Simulation summary

When Sr2Ir2Al7Cd (P2/m) is calculated with DFT (r2SCAN), the mean Sr-site bond distance (CN = 13) is 3.398 Å.
When SrWAs3 (C2/m, no. 12) is calculated with DFT (r2SCAN), the mean Sr-site bond distance (CN = 13) is 3.486 Å.